Simulation summary

LiLa2FeO6 in Pmna | r²SCAN+U | magnetic moment per atom 0.00 μB per atom
HfTi2Sn2C2 in R-3m | r²SCAN | magnetic moment per atom 0.00 μB per atom
CsScTeSe in P-3m1 | r²SCAN+rVV10 | magnetic moment per atom 0.00 μB per atom
Cu<sub>13</sub>O<sub>7</sub> in P-1 | r²SCAN+U (remark: the magnetic order is undecided) | magnetic moment per atom 0.05 μB per atom
LiGaAl<sub>2</sub>O<sub>2</sub>N<sub>2</sub> in P-4m2 | HSE | magnetic moment per atom 0.00 μB per atom
Hf in P4<sub>1</sub>32 | r²SCAN | magnetic moment per atom 0.00 μB per atom
K3Ti8O8N4 in P-3m1 | r²SCAN | magnetic moment per atom 0.00 μB per atom
Sr<sub>4</sub>Bi<sub>6</sub>O<sub>19</sub> in I23 | HSE | magnetic moment per atom 0.00 μB per atom
CsPd<sub>15</sub>B<sub>2</sub>S<sub>2</sub> in C2 | r²SCAN | magnetic moment per atom 0.00 μB per atom
ThHf2O6 in P21/c | r²SCAN | magnetic moment per atom 0.00 μB per atom
RbMgSb in Cmcm | r²SCAN | magnetic moment per atom 0.00 μB per atom
Sr8O7 in P4/mmm | r²SCAN+rVV10 | magnetic moment per atom 0.00 μB per atom
HfWSi in Pnma | r²SCAN | magnetic moment per atom 0.00 μB per atom
CuPdVO<sub>6</sub> in P4<sub>2</sub>nm | r²SCAN | magnetic moment per atom 0.00 μB per atom
FrMgSb in P4/nmm | r²SCAN | magnetic moment per atom 0.00 μB per atom
Lu<sub>2</sub>Te<sub>3</sub> in Fddd | r²SCAN | magnetic moment per atom 0.00 μB per atom